Calculated properties

A surface Ni atom (bonded to 6 Al and 4 Ni, and to In of the adsorbate; 0.2 Å below the adsorbate-free surface's top heavy atom; one of 2 alike) beside reacted InMe3 (split into C2H6In (on Al and Ni) and CH3 (on Al and Ni)) on bare NiAl(110) (coverage 1.08 per nm²) was studied in r2SCAN on r2SCAN+rVV10 geometries (remark: other products may be lower), where its Bader charge of Ni (ground state) equals -1.80 e and its Bader charge of Ni (with the core hole, counting its charge) equals -0.97 e. Within r2SCAN on r2SCAN+rVV10 geometries, a surface Ni atom (bonded to 4 Si, and to Cl of the adsorbate; 0.1 Å above the adsorbate-free surface's top heavy atom) beside reacted PCl3 (split into Cl2P (on Ni and Si) and Cl (on Si)) on clean NiSi(010) (Pnma setting, b the shortest axis) (coverage 0.89 per nm²) (remark: the thin slab distorts; the surface is metastable, as it has a lower form; other products may be lower) is found to have a Bader charge of Ni (ground state) of -0.37 e and a Bader charge of Ni (with the core hole, counting its charge) of 0.02 e. Within r2SCAN+rVV10, single Ni atom on unsupported graphene with a six-carbon hole (one ring) functionalized with H, one per rim atom on all 6 rim atoms (where it lands) is found to have a Bader charge of Ni of 0.47 e, a Hirshfeld moment of Ni of 0.00 μB, a net spin moment of 0 μB and a shortest Ni-C distance of 1.97 Å. Within r2SCAN+rVV10, single Ni atom on freestanding pristine monolayer 1H-MoS2 (where it lands) is found to have a Bader charge of Ni of 0.42 e, a Hirshfeld moment of Ni of 0.00 μB, a net spin moment of 0 μB, a shortest Ni-S distance of 2.10 Å and a shortest Ni-Mo distance of 2.52 Å. Ni on Mo's site in MoN (space group Pnma) was studied in r2SCAN meta-GGA, where its Bader charge of Ni equals 0.94 e, its magnetic moment of Ni equals 1.27 μB, its relaxation volume equals -2.2 Å³, its shortest Ni-N distance equals 2.13 Å and its shortest Ni-Mo distance equals 2.76 Å. Within r2SCAN meta-GGA, an extra Ni atom in organosilicate glass (SiCOH) with two methyl groups to three Si (charge 0, mean over cells) (remark: the glass is a bond-switching model) is found to have a Bader charge of Ni (at the start of migration) of 0.20 e, a net spin moment (at the start of migration) of 0 μB, a distance from Ni to its nearest atom (at the start of migration) of 1.64 Å and a strain energy of the glass (at the start of migration) of 4.11 eV. an additional nickel atom in the amorphous SiO2 matrix (charge -1, mean over cells' lowest sites) was studied in r2SCAN meta-GGA (remark: a learned potential made the glass), where its Bader charge of Ni equals 0.16 e and its net spin moment equals 1 μB. one Ni atom on free-standing monolayer 1T-PtSe2 with one Se vacancy in the upper face (where it lands from above) was studied in r2SCAN+rVV10, where its Bader charge of Ni equals 0.38 e, its Hirshfeld moment of Ni equals 0.44 μB, its net spin moment equals 0 μB and its shortest Ni-Pt distance equals 2.41 Å. Within r2SCAN meta-GGA, Ni on Al's site at the antiphase boundary on (112) in RuAl (space group Pm-3m) (with a shift of 1/2[11-1], after sliding sideways from the ideal structure) is found to have a Bader charge of Ni (on the site nearest the fault plane) of -0.53 e, a distance from Ni to its nearest atom (on the site nearest the fault plane) of 2.448 Å, a Bader charge of Ni (far from the fault) of 0.06 e, a distance from Ni to its nearest atom (far from the fault) of 2.546 Å and a relaxation volume (far from the fault) of -2.4 Å³. A Ni atom occupying a N lattice site in Ta4N3 (space group I4/mmm, No. 139) (an ordered alloy, the lowest of the inequivalent sites) was studied in r2SCAN meta-GGA, where its Bader charge of Ni equals -1.50 e, its magnetic moment of Ni equals 0.0 μB, its relaxation volume equals 9.6 Å³ and its shortest Ni-Ta distance equals 2.32 Å. one Ni atom on free-standing pristine monolayer 1H-WSe2 (where it lands) was studied in r2SCAN+rVV10, where its Bader charge of Ni equals 0.22 e, its Hirshfeld moment of Ni equals 0.00 μB, its net spin moment equals 0 μB, its shortest Ni-Se distance equals 2.21 Å and its shortest Ni-W distance equals 2.56 Å. A Ni atom occupying a Mo lattice site in Mo2C (space group Pbcn, No. 60) was studied in r2SCAN meta-GGA, where its Bader charge of Ni equals 0.26 e, its magnetic moment of Ni equals 0.0 μB, its relaxation volume equals -3.6 Å³ and its shortest Ni-C distance equals 2.00 Å. 1T-HfSe2 monolayer, free-standing, with adjacent upper-face and lower-face Se vacancies at minimum separation and one Ni atom (where it lands) was studied in r2SCAN+rVV10, where its Bader charge of Ni equals -0.74 e, its shortest Ni-Se distance equals 2.37 Å and its shortest Ni-Hf distance equals 2.50 Å. Within r2SCAN meta-GGA, diffusion of interstitial Ni in Ta (space group Im-3m, No. 229) is found to have a Bader charge of Ni (at the transition state) of -1.30 e, a magnetic moment of Ni (at the transition state) of 0.0 μB, a relaxation volume (at the transition state) of 17.1 Å³ and a shortest Ni-Ta distance (at the transition state) of 2.22 Å. Ni on Rh's site at the top of the slip by 1/6[11-2] on (111) in Rh (space group Fm-3m) was studied in r2SCAN meta-GGA, where its Bader charge of Ni (on the site nearest the fault plane) equals 0.24 e, its distance from Ni to its nearest atom (on the site nearest the fault plane) equals 2.617 Å, its Bader charge of Ni (far from the fault) equals 0.26 e, its distance from Ni to its nearest atom (far from the fault) equals 2.669 Å and its relaxation volume (far from the fault) equals -2.4 Å³. Cleavage fracture on a (0001) plane decorated with Ni_Co substitutional defects in Co (space group P6_3/mmc, No. 194) (4.78 Ni per nm² or 1 per 4 primitive cells of the plane, neutral cell, cut between atomic planes 1.98 Å apart, with Ni in the crystal before cleaving) was studied in GGA-PBEsol, where its Bader charge of Ni equals -0.14 e, its shortest Ni-Co distance equals 2.442 Å, its magnetic moment of Ni equals 0.75 μB and its expansion normal to the sheet equals 0.01 Å. A Ni atom occupying a Ta lattice site in TaTiN2 (space group I4_1/amd, No. 141) (an ordered alloy) was studied in r2SCAN meta-GGA, where its Bader charge of Ni equals 0.48 e, its magnetic moment of Ni equals 0.0 μB, its relaxation volume equals 1.0 Å³, its shortest Ni-N distance equals 1.92 Å and its shortest Ni-Ti distance equals 2.49 Å. Diffusion of interstitial Ni in TaN (space group P-6m2, No. 187) was studied in r2SCAN meta-GGA, where its Bader charge of Ni (in the lowest state) equals -0.38 e, its magnetic moment of Ni (in the lowest state) equals 0.0 μB, its relaxation volume (in the lowest state) equals 13.1 Å³, its shortest Ni-N distance (in the lowest state) equals 1.85 Å and its shortest Ni-Ta distance (in the lowest state) equals 2.34 Å. Within r2SCAN+rVV10, single Ni atom on freestanding 1T-PtS2 monolayer with one S vacancy in the top S layer (where it lands from above) is found to have a Bader charge of Ni of 0.38 e, a Hirshfeld moment of Ni of 0.00 μB, a net spin moment of 0 μB and a shortest Ni-Pt distance of 2.39 Å. Within r2SCAN meta-GGA, a Ni atom occupying an Al lattice site in Al3Ti (space group I4/mmm, No. 139) (the lowest of the inequivalent sites) is found to have a Bader charge of Ni of -1.49 e, a magnetic moment of Ni of 0.0 μB, a relaxation volume of -5.0 Å³, a shortest Ni-Al distance of 2.60 Å and a shortest Ni-Ti distance of 2.87 Å. 1T-SnS2 monolayer, free-standing, with adjacent upper-face and lower-face S vacancies at minimum separation and one Ni atom (where it lands) was studied in r2SCAN+rVV10, where its Bader charge of Ni equals 0.08 e, its Hirshfeld moment of Ni equals 0.00 μB, its net spin moment equals 0 μB, its shortest Ni-S distance equals 2.25 Å and its shortest Ni-Sn distance equals 2.44 Å. Within r2SCAN meta-GGA, a Ni atom occupying a Mo lattice site in MoSi2 (space group I4/mmm, No. 139) is found to have a Bader charge of Ni of -0.16 e, a magnetic moment of Ni of 0.0 μB, a relaxation volume of -2.5 Å³, a shortest Ni-Si distance of 2.57 Å and a shortest Ni-Mo distance of 3.21 Å. Within r2SCAN meta-GGA, a Ni atom occupying a Si lattice site in CoSi2 (space group Fm-3m, No. 225) is found to have a Bader charge of Ni of 0.02 e, a magnetic moment of Ni of 0.0 μB, a relaxation volume of -0.3 Å³, a shortest Ni-Co distance of 2.29 Å and a shortest Ni-Si distance of 2.66 Å. A Ni atom (bonded to 2 O and 2 N) of gaseous bis(1-dimethylamino-2-propoxo)nickel (Ni(dmap)2) (isolated molecule) was studied in r2SCAN on r2SCAN+rVV10 geometries, where its Bader charge of Ni (ground state) equals 0.88 e and its Bader charge of Ni (with the core hole, counting its charge) equals 1.00 e.